DFT results

## HfO2 in Pca21, C on O's site next to N on O's site, in its lowest form at each charge
HSE results
remark: not checked against measurements
relaxation volume (charge +3, Fermi level at the valence band top): 7.6 Å³
relaxation volume (charge +3, Fermi level at the conduction band bottom): 11.9 Å³
slope of the formation energy with tensile biaxial strain in the (001) plane (charge +3, Fermi level at the valence band top): -83 meV/%
slope of the formation energy with tensile strain under uniaxial stress along [100] (charge +3, Fermi level at the valence band top): -89 meV/%

## diamond-cubic Ge in Fd-3m, indium at a substitutional site next to sulfur at a substitutional site, in its lowest form at each charge
DD-r2SCAN results
relaxation volume (charge 0): 14.3 Å³
slope of the formation energy with tensile biaxial strain in the (001) plane (charge 0): -86 meV/%
slope of the formation energy with tensile strain under uniaxial stress along [110] (charge 0, minimum over orientations): -65 meV/%
slope of the formation energy with tensile strain under uniaxial stress along [110] (charge 0, maximum over orientations): -19 meV/%

## C-type O3Y2, germanium-on-yttrium substitution next to a germanium-on-yttrium substitution, in its lowest form at each charge
HSE results
remark: not checked against measurements
relaxation volume (charge +2, Fermi level at the valence band top): -19.7 Å³
relaxation volume (charge +2, Fermi level at the conduction band bottom): -10.5 Å³
slope of the formation energy with tensile biaxial strain in the (001) plane (charge +2, Fermi level at the valence band top, minimum over orientations): 102 meV/%
slope of the formation energy with tensile biaxial strain in the (001) plane (charge +2, Fermi level at the valence band top, maximum over orientations): 258 meV/%
slope of the formation energy with tensile strain under uniaxial stress along [110] (charge +2, Fermi level at the valence band top, minimum over orientations): -14 meV/%
slope of the formation energy with tensile strain under uniaxial stress along [110] (charge +2, Fermi level at the valence band top, maximum over orientations): 117 meV/%

## θ-Al2O3 in C2/m, F on O's site next to Mg on Al's site, in its lowest form at each charge
HSE results
remark: not checked against measurements
relaxation volume (charge -2, Fermi level at the valence band top): 10.2 Å³
relaxation volume (charge -2, Fermi level at the conduction band bottom): -4.3 Å³
slope of the formation energy with tensile biaxial strain in the (001) plane (charge -2, Fermi level at the valence band top): -128 meV/%
slope of the formation energy with tensile strain under uniaxial stress along [100] (charge -2, Fermi level at the valence band top): -23 meV/%